SrCa3Zn8 (P3m1), neutral Sr-on-Ca antisite (next to 3 Ca, 1 Sr and 12 Zn), 36-atom cell, from the pure elements by LDA (remark: doubtful: it includes the strain energy of another functional's geometry) -> formation enthalpy 0.2 eV
Ru2IrSi3 (ruthenium iridium silicide) (#123), neutral Ru monovacancy, 24-atom supercell, elemental reference states by optB88-vdW (remark: doubtful: it includes the strain energy of another functional's geometry) -> formation enthalpy 0.9 eV
BaPbHgO2Br2 (#8), neutral O monovacancy (4-fold site), 28-atom supercell, elemental reference states by r²SCAN+rVV10 -> formation enthalpy 2.7 eV
Ti3Te2 (titanium telluride) (#139), neutral Te antisite on the Ti site (9-fold site), 45-site supercell, μ_Ti at the Ti-rich limit by rVV10 -> formation enthalpy 1.8 eV